Calculated properties

According to ωB97M-V/SMD//B3LYP-D4 with 12 explicit outer waters, the [Cd(C₂H₂N₃)(H₂O)₅]⁺ cation in water (octahedral, singlet, ligand bound by 1 ring N; ligand, in any protonation state: 1,2,4-triazole) has a sum of IAO charges on the outer-shell water molecules of 0.29 e. According to ωB97M-V/SMD//B3LYP-D4 with 12 explicit outer waters, aqueous [PtCl4(H2O)2] (octahedral, singlet) has a sum of IAO charges on the outer-shell water molecules of 0.34 e. According to ωB97M-V/SMD//B3LYP-D4 with 12 explicit outer waters, aqueous [Zn(C3H6NO2)(H2O)4]⁺ (octahedral, singlet, ligand bound by 1 amine N and 1 carboxyl O; ligand, in any protonation state: L-alaninate) has a sum of IAO charges on the outer-shell water molecules of 0.26 e. According to ωB97M-V/SMD//B3LYP-D4 with 12 explicit outer waters, [Hf(C₆H₄O₂)(OH)₂(H₂O)₂]⁰(aq) (octahedral, singlet, ligand bound by 2 phenolic O; ligand, in any protonation state: catecholate) has a sum of IAO charges on the outer-shell water molecules of -0.04 e. According to ωB97M-V/SMD//B3LYP-D4 with 12 explicit outer waters, aqueous [Ni(C4H5O6)(H2O)4]⁺ (octahedral, triplet, ligand bound by 1 alcohol OH and 1 carboxyl O, protonated at alcohol O, carboxyl O and coordinated alcohol O; ligand, in any protonation state: L-tartrate) has a sum of IAO charges on the outer-shell water molecules of 0.38 e. According to ωB97M-V/SMD//B3LYP-D4 with 12 explicit outer waters, aqueous [MoCl2(OH)4]²⁻ (octahedral, triplet) has a sum of IAO charges on the outer-shell water molecules of -0.53 e. According to ωB97M-V/SMD//B3LYP-D4 with 12 explicit outer waters, aqueous [NbF6(H2O)]⁻ (capped trigonal prismatic, singlet) has a sum of IAO charges on the outer-shell water molecules of -0.02 e. According to ωB97M-V/SMD//B3LYP-D4 with 12 explicit outer waters, Co(NH₃)(OH)(H₂O)₄²⁺ (aq) (octahedral, S = 0) has a sum of IAO charges on the outer-shell water molecules of 0.53 e.